DFT results

Within DFT (r2SCAN), GdLu₃S₆ [P2₁/m, No. 11] (remark: the magnetic order is undecided) is found to have a magnetic moment per atom of 0.70 Bohr magnetons per atom.

Fe₇Ni₃ [P4/mmm, No. 123] was studied in DFT (r2SCAN), where its magnetic moment per atom equals 2.15 Bohr magnetons per atom. In experiments on Fe0.7Ni0.3 (alloy), the saturation moment per atom is 2.272 μB (2 K, mean moment, mainly bcc with minor fcc before annealing).

Ba₂SeO₅ [I4mm, No. 107] was studied in r2SCAN+rVV10, where its magnetic moment per atom equals 0.00 Bohr magnetons per atom.

CsGdSiS₄ [P2₁2₁2₁, No. 19] was studied in DFT (r2SCAN) (remark: the magnetic order is undecided), where its magnetic moment per atom equals 0.00 Bohr magnetons per atom.

La3Al2Sn2 [Immm] was studied in DFT (r2SCAN), where its magnetic moment per atom equals 0.00 Bohr magnetons per atom.

CsPdAs [Immm] was studied in DFT (r2SCAN), where its magnetic moment per atom equals 0.00 Bohr magnetons per atom.

Hg₈Tl [I4/mmm, No. 139] was studied in r2SCAN+rVV10, where its magnetic moment per atom equals 0.00 Bohr magnetons per atom.

Within r2SCAN+rVV10, VAl₃₁Bi₁₆Sb₁₆ [C2, No. 5] is found to have a magnetic moment per atom of 0.00 Bohr magnetons per atom.

TaMoTe₄ [Pmn2₁, No. 31] was studied in r2SCAN+D4, where its magnetic moment per atom equals 0.00 Bohr magnetons per atom.

Within DFT (r2SCAN), LuAgSb₂ [P4/nmm, No. 129] is found to have a magnetic moment per atom of 0.00 Bohr magnetons per atom.

Within r2SCAN+rVV10, LaPt₄Ga₆ [P6̄m2, No. 187] is found to have a magnetic moment per atom of 0.00 Bohr magnetons per atom.

Within r2SCAN+rVV10, LaAg₂Bi₂ [Cmcm, No. 63] is found to have a magnetic moment per atom of 0.00 Bohr magnetons per atom.